DFT results

a-InGaZnO$_{4}$ at a low density of 5.24 g/cm³, O atom (bonded to 2 Ga and 1 Zn; 3.70 Å from the defect) at interstitial H (charge -1; as a hydroxyl; nearest metals Zn at 2.6 Å, In at 2.7 Å, In at 2.7 Å, Ga at 3.0 Å and Ga at 3.3 Å) / r2SCAN meta-GGA (remark: such values missed their lab check; a learned potential made the glass; metals trap two of the electrons, and in HSE06 such forms are almost never as stable as charge +1; includes a lasting rearrangement of the glass) / quadrupole coupling C_Q of ¹⁷O: 5.77 MHz / field-gradient asymmetry η: 0.43